Formula; Symmetry; Case; Method; Remark; Result; measured
PtPdNi2Si2Ge2; Pm; -; DFT (LDA); -; near-Fermi-level density of states (DOS, window half-width ≈ 0.4 eV) 0.269 states/eV per atom; -
zinc metastannate; C2/m; (001) surface, slab thickness = 12.0 Å; DFT-PBE; -; "mean NN distance 1.969 Å; z_max − z_min of the slab's atomic positions 10.70 Å; minimum nearest-neighbour distance 1.892 Å"; -
Ta3Ge4Si2; C222; (001) surface, slab thickness = 20.0 Å; DFT-r2SCAN; -; workfunction 4.37 eV; -
Sr3Ge2As4; P2_1/c; -; DFT-PBEsol; -; heat of formation -0.80 eV/atom; -
1T-TaS2; P-3m1; sheet, 3 layers; DFT (LDA); -; near-Fermi-level density of states (DOS, window half-width ≈ 0.2 eV) 0.492 states/eV per atom; -
YSi2TaO8; I-4; neutral O vacancy defect (site 1 of 2), relative to the pure elements, supercell of 24 atoms; SevenNet-l3i5 (machine-learned potential); -; formation energy 5.38 eV; -
Ir; -; (111) film, about 11 Å thick, with Rh for the outermost Ir; PW91; -; near-Fermi-level density of states (DOS, window half-width ≈ 0.2 eV) 1.327 states/eV per atom; -
palladium ditelluride; Pa-3; -; PET-OMAD-S (machine-learned potential); -; heat of formation -0.30 eV/atom; PdTe2 (P-3m1): formation enthalpy -75.75 kJ/mol (298.15 K, solution calorimetry)
Al2PAs; Pmn21; (110) surface, 13.6 Å film; DFT-PBE; -; IP 5.30 eV; -
B20 rhodium silicide; P2_13; Ga dopant on a Si site, site fraction 1/16; DFT-r2SCAN; doubtful: it includes the strain energy of another functional's geometry; energy of substitution 0.12 eV; -
Mn2BiAs; P-6m2; (11-20) surface, slab thickness = 3.8 Å; MACE-MPA-0 (machine-learned potential); -; γ_surf 0.54 J/m²; -
zinc-blende aluminum phosphide; F-43m; neutral Al antisite on the P site, 32-atom simulation cell; DFT-PBE; -; "mean outward relaxation of the nearest neighbours around the defect 0.168 Å; largest displacement of a host atom 0.168 Å"; -
SrCaPb2Ti4O12; I4/mmm; -; rVV10; doubtful; conduction-band effective mass 0.64 m₀; -
Li4TaNb3O12; R3; -; MACE-MPA-0 (machine-learned potential); -; heat of formation -2.70 eV/atom; -
MgCdZn2O4; Amm2; (010) surface, slab thickness = 11.8 Å; vdW-DF; -; workfunction 5.22 eV; -
Mn2HgS3; Imm2; -; DFT-PBE; -; largest single-site spin moment (m_max) 4.222 μB; -
SiGe; R-3m; (11-20) surface, hydrogen-terminated film, 3.9 Å thick; HSE06@PBE; -; theoretical direct gap Eg,dir 2.819 eV; -
Ge5Si9; R3m; Sb substituting for Ge (site 4 of 5), 1 in 15; DFT (LDA); doubtful: it includes the strain energy of another functional's geometry; energy of substitution 1.08 eV; -
BST50; Pmm2; -; r²SCAN+rVV10; -; "theoretical maximum bandgap in the neighbourhood of the Fermi energy 2.236 eV; theoretical energy gap between occupied and unoccupied states 2.236 eV"; Ba0.5Sr0.5TiO3 (alloy, Pm-3m): optical gap 3.2 eV (film, spin-coated at 8000 rpm on Si(100), annealed 850 C, reflectance Tauc plot)
Li4Cd2SnGeS8; Pm; -; DFT-PBEsol; -; heat of formation -0.87 eV/atom; -
HfZrZn; -; film, in (110) orientation,, film thickness ~9 Å; DFT-PBE; -; near-Fermi-level density of states (DOS, window half-width ≈ 0.2 eV) 1.043 states/eV per atom; -
W4Mo2Ir3Ag3; Pm; -; DFT-r2SCAN; -; near-Fermi-level density of states (DOS, window half-width ≈ 0.4 eV) 0.616 states/eV per atom; -
perovskite lanthanum lutetium oxide; -; (100) surface, slab thickness = 6.0 Å; DFT-PBE; -; γ_surf 1.00 J/m²; -
zinc-blende InP; F-43m; (110) surface, 4.2 Å film; DFT-PBE; -; E_vac − E_CBM 3.58 eV; electron affinity 4.38 eV (single crystal, (110) face, photoelectric threshold minus gap)
RhCo; P-6m2; neutral Rh vacancy defect, biaxially strained by +2% in the (0001) plane, supercell of 36 atoms, cobalt-rich; PET-OMat-S (machine-learned potential); -; formation energy 2.05 eV; -
ZrTi4N5; C2/m; -; DFT-r2SCAN; doubtful: it includes the strain energy of another functional's geometry; heat of formation -1.91 eV/atom; -
CoNiCu; P3m1; (11-20) surface, slab thickness = 4.9 Å; DFT-PBEsol; -; "mean NN distance 2.365 Å; z_max − z_min of the slab's atomic positions 3.662 Å; minimum nearest-neighbour distance 2.334 Å"; -
NaAg3Ge2S6; P1; -; DFT-PBEsol; -; theoretical band gap Eg 0.87 eV; -
Li2ZnSi3; Cm; neutral Li antisite on the Si site (next to 3 Li and 4 Si), 24-atom simulation cell; DFT-PBE; -; near-Fermi-level density of states (DOS, window half-width ≈ 0.4 eV) 0.229 states/eV per atom; -
manganese telluride; Fm-3m; (110) surface, slab thickness = 7.9 Å; DFT-PBEsol; not the ground state; γ_surf 0.63 J/m²; -
ditungsten boride; I4/mcm; -; DFT-PBE; -; near-Fermi-level density of states (DOS, window half-width ≈ 0.4 eV) 0.541 states/eV per atom; -
t-zirconia; -; (100) surface, slab thickness = 9.0 Å; DFT-PBEsol; -; IP 5.16 eV; -